First-principles data

Compound; Space group; Case; Theory; Remark; Result; experiment
Nb2VMoSe6; P6322, no. 182; -; DFT (r2SCAN); -; "shear elastic modulus 55 GPa; Young's modulus E 132 GPa"; -
MgZn2BeO4; I-42m, no. 121; -; r²SCAN, for one domain at 0 K; -; abs(d33) 0.0 pC/N; -
Sc2CF2; C2/m; -; DFT (r2SCAN); -; formation energy -2.5 eV atom⁻¹; -
LuVRh2SbAs; P-4m2; temperature: 300; DFT (r2SCAN); -; lattice thermal conductivity κL in the c direction at 300 K from the phonon BTE with the r2SCAN functional 8.31 W m⁻¹ K⁻¹; -
KCaCdAlS4; Pc; -; r²SCAN, for one domain at 0 K; -; abs(d33) 61.2 pC/N; -
ScMg7N2; P-3m1, no. 164; -; DFT (PBEsol); -; formation energy -0.6 eV atom⁻¹; -
Li2BaSn2Te4; R-3m, no. 166; -; r²SCAN+rVV10; without LO-TO splitting; highest phonon wavenumber at q = 0 (without LO–TO splitting) 304 1/cm; -
Zr3Nb3C; Fd-3m, no. 227; -; DFT (r2SCAN); -; formation energy -0.2 eV atom⁻¹; -
NiHf3Se6(11-20); P63cm, no. 185; without spin polarization; r²SCAN+rVV10; -; specific surface energy 0.8 J m⁻²; -
Hf3S4; Pm-3m, no. 221; -; DFT (r2SCAN); -; "ρ 8.29 g/cm^3; energy relative to the most stable decomposition products 203 meV atom⁻¹; cohesive energy per atom 5.98 eV atom⁻¹; N(EF) 0.46 per eV per atom"; -
Sr4HgSi; I4mm, no. 107; -; DFT (r2SCAN); -; "shear elastic modulus 11 GPa; Young's modulus E 28 GPa"; -
Pb2Ge3Te5; R3m, no. 160; -; r²SCAN+rVV10; -; formation energy -0.2 eV atom⁻¹; -
ScNb2MoC3H; R3m, no. 160; -; DFT (PBEsol); -; "ρ 7.01 g/cm^3; energy relative to the most stable decomposition products 94 meV atom⁻¹; N(EF) 0.35 per eV per atom"; -
LiCrO2; Pnma; -; r²SCAN+rVV10; -; "ρ 4.52 g/cm^3; energy relative to the most stable decomposition products 28 meV atom⁻¹; cohesive energy per atom 5.21 eV atom⁻¹"; -
TiSb; P63/mmc; -; DFT (r2SCAN); -; B0 86 GPa; -
tin ditelluride(10-13); P-3m1, no. 164; -; r²SCAN+rVV10; -; work function 5.2 eV; -
ZnBeTe2; R3m, no. 160; temperature: 300; Boltzmann equation in r²SCAN+rVV10; -; "r²SCAN+rVV10 κl,avg at T = 300 K 22.2 W m⁻¹ K⁻¹; r2SCAN BTE phonon thermal conductivity κph in the direction of poorest heat conduction at 300 K 19.69 W m⁻¹ K⁻¹; max-to-min anisotropy ratio of the phonon thermal conductivity at 300 K from r²SCAN BTE calculations 1.19; average phonon broadening relative to mode frequency at 300 K from the BTE with the r2SCAN functional 0.65 %; proportion of κL due to wave-like phonon tunnelling at 300 K (Boltzmann equation, r2SCAN) 0.28 %"; -
copper aluminum sulfide; Pmc21, no. 26; -; DFT (r2SCAN); -; calculated band gap 2.1 eV; CuAlS2 (chalcopyrite, I-42d): band gap 3.49 eV (300 K, direct, electroreflectance)
RbNiO2; C2/m, no. 12; temperature: 300; Boltzmann equation in r²SCAN+U; -; "mean relative phonon linewidth at 300 K (BTE, r2SCAN+U) 3.32 %; wave-like tunneling fraction of the lattice thermal conductivity at 300 K from the Boltzmann transport equation with r2SCAN+U 3.95 %"; -
lanthanum gallium garnet; Ia-3d, no. 230; -; hybrid DFT (HSE06); -; calculated min. direct gap 4.77 eV; -
Ta2W3Si10; I4/mmm, no. 139; -; optB88-vdW; -; magnetic moment 0.0 μB per atom; -
Cu2CdSiTeSe3; Cm, no. 8; -; Boltzmann equation in r²SCAN; -; "average lattice thermal conductivity at 300 K from the Boltzmann transport equation with r2SCAN 3.20 W m⁻¹ K⁻¹; r2SCAN BTE phonon thermal conductivity κph in the direction of poorest heat conduction at 300 K 2.90 W m⁻¹ K⁻¹; max-to-min anisotropy ratio of the phonon thermal conductivity at 300 K from r²SCAN BTE calculations 1.17; average phonon broadening relative to mode frequency at 300 K from the BTE with the r2SCAN functional 3.30 %; proportion of κL due to wave-like phonon tunnelling at 300 K (Boltzmann equation, r2SCAN) 4.00 %"; -
MnCu3; Pm-3m, no. 221; -; DFT (r2SCAN); -; V/N 12 Å³/atom; -
PbBiCuSnSe4; R3m, no. 160; -; r²SCANh; -; "calculated min. direct gap 0.51 eV; ρ 7.20 g/cm^3; energy relative to the most stable decomposition products 37 meV atom⁻¹"; -